Simulation summary

SnPb2Si (space group R3m) by DFT (r2SCAN) (remark: doubtful: the cell and its end members may not have kept one structure) -> energy relative to the composition-weighted average of SnSi<sub>3</sub> and SnPb<sub>3</sub> in their R3m forms 151.8 meV/atom